Calculated properties

According to BEEF-vdW on rev-vdW-DF2 geometries, an ordered monolayer of the alcohol C18H38O (R-OH → RO* + ½ H2, R = octadecyl) on Ta(110) (clean surface) (5.21 molecules per square nanometre, with 2 in the computational cell) (remark: this kind of calculation missed its lab check; such changes were mostly too negative) has a change in work function after coating (Δφ) of -2.50 eV. According to DD-r2SCAN, an Os-for-Ga substitution (Os_Ga) in wurtzite gallium mononitride (most stable configuration of each charge state) (remark: not checked against measurements) has a lowest principal elastic dipole moment at charge 0 (positive sign: defect expands the lattice) of 1.3 eV, a median of the three elastic dipole tensor eigenvalues for the defect with charge 0 (positive when the crystal tends to expand) of 4.5 eV and a largest eigenvalue of the defect force-dipole tensor at charge 0 (positive when the defect expands the lattice) of 10.3 eV. According to PBEsol on HSE06 geometries, a Li-for-Ga substitution (Li_Ga) in beta-gallium sesquioxide (C2/m, No. 12) (charge -1, spin 1/2, on the Ga site with 4 O at a mean 1.84 Å, about Cs symmetry, nucleus: O with 2 Ga at 2.01 Å and 1 Li at 2.03 Å, with the most spin) has a ¹⁷O isotropic hyperfine coupling constant of -22.2 MHz, a ¹⁷O anisotropic HFCC A_aniso (A∥ = A_iso + 2A_aniso) of -90.3 MHz, a ¹⁷O quadrupole coupling constant of -8.11 MHz and a net spin within the atom's Voronoi cell of 0.625 electrons. At the PBEsol level, a single In adatom at a close-packed step on vicinal Nb(110) (remark: the same calculation in r2SCAN+rVV10 missed its lab check on barriers) shows a hopping activation energy on the upper side of the step, on the terrace of 0.124 eV, a diffusion barrier for hopping along the lower step edge of 0.271 eV, an Ea for step descent by hopping (initial state at the upper step edge) of 0.592 eV, a saddle-point energy for hopping down the step relative to the terrace-diffusion saddle point of 0.437 eV, a step-descent barrier by exchange, from the upper step edge of 0.648 eV and a saddle-point energy for step descent by exchange relative to the terrace-diffusion saddle point of 0.493 eV. According to HSE06, interstitial O near the interface of amorphous HfO2 on amorphous InGa3Zn2O8 (0.4 Å into the amorphous InGa3Zn2O8 from interface 2, bonded to 1 Ga + 1 Hf + 1 O at charge 0, bonded to 1 Ga + 2 Hf + 1 Zn at charge -2) (remark: one site in one model; a metastable level; this method missed its lab check; includes rebonding) has a vertical trap level ET − EV(a-InGa3Zn2O8) for charge -1 → -2 of 3.55 eV, a lattice relaxation energy following the vertical -1 → -2 transition of 1.95 eV, a vertical trap level ET − EV(a-InGa3Zn2O8) for charge -2 → -1 of 0.22 eV, a lattice relaxation energy following the vertical -2 → -1 transition of 1.37 eV and a ΔQ (-1/-2) of 7.5 amu^½ Å. According to r2SCAN, a complex of a Te-for-Sb substitution and a Be-for-Ga substitution (Te_Sb–Be_Ga) in zinc-blende gallium(III) antimonide (F-43m, No. 216) (most stable configuration of each charge state) (remark: not checked against measurements) has a defect relaxation volume for q = 0 of -11.5 Å³, a strain derivative of the formation energy in charge state 0 under tensile biaxial strain in the (001) plane of 44 meV/% and a strain derivative of the defect formation energy under uniaxial tension along [110], charge state 0 of 21 meV/%. According to PBEsol ΔSCF on HSE06 geometries, a C atom (bonded to 3 Si at 1.77 to 1.78 Å; 2.1 Å from the defect's centre; 5.5 Å into the 4H-SiC from the interface) at a Si vacancy (charge -3; spin moment 1 μB; 3.8 Å into the 4H-SiC from the interface) in a stack of SiO2 on 4H-SiC(11-20) (remark: atoms' shifts narrowly missed their lab check; one small model of the interface; the mean of any spin-split line) has a C 1s BE shift vs. the same atom without the defect of -2.85 eV. At the rev-vdW-DF2 level, the band of the bend of CH bonded to two C and two Mo (mixed with the C-C stretch of CH bonded to two C and two Mo; C-C stretch of CH bonded to two C and Mo; the 2nd highest in wavenumber of 7 such; one mode per cell) at the reacting site before the step C5H5* + H* → CpH (earlier: CpH dissociates at a bond to H) on bare (110)-oriented Mo (lateral cell size 1.1 nm²) (remark: not checked against measurements) shows an infrared intensity per cell for polarization perpendicular to the surface of 0.0 km/mol. At the r2SCAN+rVV10//rev-vdW-DF2 level, CH3NH* → CH2NH* + H* on Si-terminated HfSi(210) (b < c < a) (remark: not checked against measurements) shows a ΔEr (each adsorbed species calculated separately) of 0.14 eV. According to TASK, C on Hf's site near the interface of amorphous HfO2 on amorphous SiO2 (0.1 Å into the amorphous SiO2 from interface 2, at a site bonded to 7 O) (remark: one site in one model; one charge is only metastable; includes a wider rearrangement of the stack; involves a charge at which the stack's own anions bond to each other; not converged with the cell's size; its depth differs with its charge; the same calculation in HSE06 missed its lab check) has a trap energy ET − EV for the +2/+1 transition, with respect to the a-HfO2 valence band of -0.41 eV and a trap energy ET − EV for the +2/0 transition, with respect to the a-HfO2 valence band of -0.20 eV. At the rev-vdW-DF2//r2SCAN+rVV10 level, the ligand transfer F* + AlCl(CH3)2 → Cl* + AlF(CH3)2, which hands Cl to a top Li atom (originally bonded to 5 F) on LiF(100) (lateral cell area of 1.18 nm²) (remark: r2SCAN+rVV10 missed its lab check on barriers; no saddle was found) shows an energy barrier from the adsorbed state of 1.31 eV. At the PBEsol level, the band of the antisymmetric Hf-O stretch of O bonded to three Hf (mixed with the symmetric Hf-O stretch of OH bonded to two Hf; the 3rd highest in wavenumber of 3 such; one mode per cell) at the reacting site after the step O-H* + HfCl4 → O-HfCl3* + HCl on hydroxylated (001) surface of monoclinic HfO2 with 7.6 bridging OH groups per nm² (lateral cell size 1.1 nm²) (remark: not checked against measurements; the product may have lower forms; less sure, as it couples to atoms that were held) shows an infrared intensity per cell for polarization perpendicular to the surface of 0.3 km/mol. At the RPBE level, O diffusion along the Rh(111)/N-terminated WC-type TaN(0001) coincidence interface (commensurate 16:13 interface supercell, rotated 13.9°, TaN strained 1.5%/1.5%) (remark: the same calculation in r2SCAN missed its lab check; an idealized interface) shows an energy difference between substitutional O and the most stable state of O there of 0.00 eV and a relative energy of interstitial O, referenced to the most stable O state there of 1.03 eV. According to RPBE on r2SCAN geometries, Pt diffusing by the vacancy mechanism in iridium(IV) oxide (IrO2) (P4_2/mnm, No. 136) (replacing iridium, with an iridium-site vacancy as its partner) (remark: not checked against measurements; a structure wasn't relaxed in its final electronic state) has a solute–vacancy binding enthalpy at 0 K (positive when the pair is bound) of 0.06 eV. According to r2SCAN+rVV10, the reaction Be (adatom) + Ga (top layer) → Be (top layer) + Ga (adatom) (incorporation of an adatom) on clean GaP(110) (1.25 nm² cell) (remark: not checked against measurements) has an energy of incorporation, negative if favored of -1.29 eV. According to PBEsol with a finer k-mesh on r2SCAN+rVV10 geometries, a short-circuit capacitor model of (001) Hf0.5Zr0.5O2 in the monoclinic P21/c structure, contacted on both sides by TiN(111) with N termination (8 cation planes thick, ordered alloy, clamped to the polar phase's lattice, twofold axis a along the polar phase's long axis, rock-salt TiN strained to fit the film, abrupt single-domain model) (remark: not checked against measurements; an electrode reconstructed; an electrode reconstructed in the reference capacitor) has a total energy of the capacitor minus that of its polar-film counterpart of -20 meV per formula unit. At the ωB97M-V/SMD//B3LYP-D4 level, HF attack on the Si-O bond of the cluster Si(OH)3-OC2H5 representing deposited SiO2, aqueous phase (explicit solvation by 3 further H2O, 1 mol dm⁻³ etchant, by an associative mechanism) (remark: this method missed its lab check; in ωB97M-V/SMD it lies below a neighboring minimum, so is no barrier from that side) shows a free energy of the second transition state (2 hydrogen transfers) with respect to the isolated reactants at 25 °C of 47.6 kJ mol⁻¹. At the r2SCAN molecular dynamics level, one impact of a neutral 25 eV Ne atom on (2×1)-reconstructed silicon (100) surface with one bromine atom bonded to each dimer atom (vertical incidence, aimed 0.1 Å from the highest Si, line passing 0.77 Å from an Br at z = +2.1 Å and 0.10 Å from an Si at z = 0 (z up from the top), slab 0 K) (remark: not checked against measurements; one trajectory, not a mean) shows a number of original slab bonds still broken between the remaining atoms after relaxation of 2 and a number of new slab bonds among the atoms that stay, after relaxing of 2. According to HISS, interstitial Zn near the interface of amorphous SiO2 on amorphous InGaZnO4 (model 2) (0.0 Å into the amorphous InGaZnO4 from interface 1, bonded to 4 O at charge +2, Fermi level at the VBM of amorphous InGaZnO4, against hcp Zn) (remark: one site in one model; includes a wider rearrangement of the stack; the defect moves or rebonds away from this site; not converged with the cell's size; a hybrid's energy for a metal is a doubtful reference; not checked against measurements) has a ΔEf, charge state +2 of -6.07 eV. According to r2SCAN molecular dynamics, the recoil ejection of TiF4 from the surface of TiN(100) after 2.8 per nm² N-to-3 F replacements on the bare surface (E_kick = 9.062 eV away from the surface along its normal, on TiF4 as a whole incl. bridging ligands, single run, 1 Ti-N and 4 F-Ti anchoring bonds, Ti 0.20 Å below the topmost atom, 0.71 nm² cell, 0 K) has a restoring force on the TiF4 group at t = 15.37 fs of 5.43 eV/Å, a restoring force on the TiF4 group at t = 32.11 fs of 2.44 eV/Å, a restoring force on the TiF4 group at t = 51.76 fs of 1.74 eV/Å, a restoring force on the TiF4 group at t = 74.22 fs of 0.87 eV/Å, a restoring force on the TiF4 group at t = 96.67 fs of 0.54 eV/Å and a restoring force on the TiF4 group at t = 120.72 fs of 0.19 eV/Å. According to r2SCAN on HSE06 geometries, F on O's site next to W on Hf's site in HfZrO4 (Pc) (polar orthorhombic phase, Hf and Zr in alternate (001) planes, charge 0, spin 3/2, on the O site with 2 Hf and 1 Zr at a mean 2.11 Å, about C1 symmetry, nucleus: Zr with 7 O at 2.04 to 2.25 Å, 3.35 Å from the atom with the most spin) (remark: hardly checked against measurements for such a metal; the isotropic part lacks core polarization; in a test radical the isotropic part was over 25% off the all-electron value) has a ⁹¹Zr anisotropic hyperfine coupling constant b (A∥ = a + 2b) of 0.31 MHz. At the r2SCAN+rVV10 level, a 3-atom Al cluster on monolayer MoTe2 (lowest flat-lying form) shows a shortest Al-Al bond length in the cluster of 2.62 Å, a shortest distance to a surface Te atom of 2.75 Å, a sum of the Bader charges of the cluster atoms of 0.94 e, a net Hirshfeld spin moment of the cluster of 0.1 μ_B and an E_adh (vs. isolated cluster at its as-adsorbed geometry, positive if bound) of 1.53 eV. At the ωB97X-D3(BJ) level, the product complex of the gas-phase ligand exchange Pt(acac)2 + SiCl4 → Pt(acac)Cl + SiCl3OC(CH3)(CHC(CH3)(O)) (singlet; acac: acetylacetonate) shows an interatomic distance R(Pt-O) for the bond cleaved during the reaction of 3.37 Å, a Mayer bond order for the platinum–oxygen bond that undergoes cleavage in the reaction of 0.00, an interatomic distance R(Si-Cl) for the bond cleaved during the reaction of 2.45 Å, a Mayer bond order for the silicon–chlorine bond that undergoes cleavage in the reaction of 0.56, a Pt-Cl internuclear distance for the bond formed in going from reactants to products of 2.29 Å and a Mayer bond order for the platinum–chlorine bond established in the course of the reaction of 0.64. According to HSE06 (relaxed in HSE06) + transition-state theory with r2SCAN prefactors, interstitial H in amorphous In-Ga-Zn oxide (In:Ga:Zn = 1:2:1) (171-atom sample no. 2) (remark: a learned potential made the glass; the activation energy is too high, to judge by measurements) has an activation energy Ea for diffusion of the defect with charge +1 between 100 and 400 °C of 1.24 eV and a log10 of the diffusion prefactor in cm²/s (charge +1, 100 to 400 °C) of -2.3. According to r2SCAN+rVV10, α-In2Se3-type Ga2Se2Te QL, atomic order Se-Ga-Te-Ga-Se (bottom first) (relaxed from a polar starting structure with the fourfold-coordinated metal at the bottom and the sixfold-coordinated one on top) (remark: not checked against measurements; rough, as the gap is nearly or fully closed; the polar form is unstable; another form is lower than the polar one) has a Ga–Se distance, CN(Ga) = 4 of 2.49 Å, a Ga–Te distance, CN(Ga) = 4 of 2.54 Å, a Ga–Se distance, CN(Ga) = 6 of 2.54 Å and a Ga–Te distance, CN(Ga) = 6 of 2.85 Å. According to RPBE//rev-vdW-DF2, the reaction Ti(N(CH3)2)4* → Ti(CH3NCH2)(N(CH3)2)3* + H* on Si-terminated C54-TiSi2(111) precovered with 3.9 N(CH3)2 per nm² (simulation cell of 1.82 nm² in the surface plane) (remark: the search may have missed a lower arrangement of the layer) has an Ea,app (from the gas-phase reactant) of 2.16 eV. At the RPBE//r2SCAN+rVV10 level, the etch step (*Ge)2GeI2 + I(g) → (*Ge)GeI3 + *Ge• (I• breaking the Ge-Ge back bond; once the site has reacted with 1 HI) on mono-H-terminated Ge(100)-(2×1) (one H bonded to each dimer atom) (lateral cell area of 1.28 nm²) (remark: r2SCAN+rVV10 missed its lab check on barriers; a structure isn't fully relaxed; its electronic state is in doubt; semilocal DFT tends to lower or remove radicals' barriers; the saddle may be that of another motion; without the halogen atom's spin-orbit coupling) shows a relative energy of the transition state, with the separated reactants as zero of -0.14 eV. According to ωB97M-V/SMD//B3LYP-D4, the second transition state in the aqueous cleavage of the Si-O bond of Si(CH3)(OH)2-OSiH3 (a cluster model of a low-k organosilicate) by acid hydrolysis with H3O⁺ (4 further explicit waters, etchant at 1 mol/L, associative path; at this point: Si-O breaks and H transfer) has a Si–O(leaving group) Wiberg bond index of 0.28, a partial charge on the central Si from IAO population analysis of 1.79 e and a partial charge on the leaving oxygen from intrinsic atomic orbital analysis of -0.85 e. According to harmonic transition-state theory on RPBE//rev-vdW-DF2, the elementary step Al(CH3CH(CH2)CH3)3Cl(ads) → Al(CH3CH(CH2)CH3)3(ads) + Cl(ads) on η2-CuAl(001) with Al/Cu termination, axes ordered b < c < a has a log10 of the forward rate constant in s⁻¹ at 200 °C of 6.9, a log10 of the forward rate constant in s⁻¹ at 300 °C of 8.0 and a log10 of the forward rate constant in s⁻¹ at 400 °C of 8.8. According to TASK, N on O's site near the interface of amorphous Al2O3 on bixbyite In2O3(001) (2.5 Å into the bixbyite In2O3 from interface 1) (remark: one site in one model; a metastable level in HSE06; includes a wider rearrangement of the stack; an unsure charge correction; the same calculation in HSE06 missed its lab check) has a (+4/+3) charge-transition level measured from the valence-band top of bixbyite In2O3 of 1.51 eV. At the binary-encounter-Bethe (BEB) theory on G0W0 levels//ωB97X-D3(BJ) level, gaseous InH(OiPr) (name: hydrido(isopropoxo)indium) (remark: not checked against measurements) shows an electron energy at the ionization cross section maximum of 76 eV. According to DD-RSH-CAM, Mg on Bi's site in rhombohedral Bi2Se3 (R-3m) has a Mg–Se nearest-neighbour bond length for charge -1 of 2.71 Å and a magnesium displacement from the lattice site in the -1 charge state of 0.12 Å.